| Crystal | Space group | Method | Remark | Result |
|---|---|---|---|---|
| Pd3Fe7 | C2/m | HSE03 | - | density of states within about 0.2 eV of the Fermi level 0.392 states/eV per atom; spin polarisation near the Fermi level -45.87 %; largest spin moment on one atom 3.321 μB |
| Y3Rh2Pt | P4/mmm | HSE06 hybrid DFT | doubtful | density of states within about 0.2 eV of the Fermi level 0.406 states/eV per atom |